- 5-layer stack of WSe2 in AbA CaC BcB CbC BcB stacking, stacking notation starts at the bottom, capitals mark anions: optB86b-vdW (remark: not checked against measurements) calculated band gap 1.1 eV
- superlattice of alternating rutile TiO₂ and SiO₂ layers in the (001) orientation, 3 and 3 cation planes in turn, stress-free, space group Amm2: DD-PBE0 on r²SCAN+rVV10 geometries (remark: not checked against measurements) calculated band gap 3.4 eV
- wurtzite Ga₀.₇₅Sc₀.₂₅N alloyed with Al at 16.7% of the cation sites, σ = 0, single SQS configuration, Ga₂₈Sc₁₂Al₈N₄₈: HSE06 on r²SCAN+rVV10 geometries (remark: this method missed its lab check) calculated band gap (counting any defect levels) 4.0 eV
- HfO₂, tetragonal, S.G. P42/nmc, 6.25% of cation sites occupied by Si, polar-phase (001) in-plane lattice, ε∥ = 0%, this phase in its lowest-energy epitaxial orientation, single quasirandom Hf₃₀Si₂O₆₄ supercell: r²SCAN (remark: not checked against measurements; the tetragonal cell is distorted, and is tetragonal only on average) calculated band gap (counting any defect levels) 5.1 eV
- perovskite SrSnO3, (001) film at +2% biaxial strain, space group Pnma: HSE06 on r²SCAN+rVV10 geometries (remark: not checked against measurements) calculated band gap 3.4 eV
- wurtzite-type GaN with calcium substituted on 16.7% and hafnium on 16.7% of the cation sites, (0001) growth plane, +2% biaxial strain, disorder represented by a single quasi-random Ga₃₂Ca₈Hf₈N₄₈ supercell: HSE06 on r²SCAN+rVV10 geometries (remark: this method missed its lab check) calculated band gap (counting any defect levels) 2.4 eV
- superlattice of alternating rutile TiO₂ and HfO₂ layers in the (001) orientation, 3 and 3 cation planes in turn, stress-free, space group Amm2: LDA (remark: not checked against measurements; functionals give different space groups) calculated band gap 2.3 eV
- 5-layer stack of BN in Ab Bc Ca Bc Cb stacking, stacking notation starts at the bottom, capitals mark anions: rev-vdW-DF2 (remark: not checked against measurements) calculated band gap 4.1 eV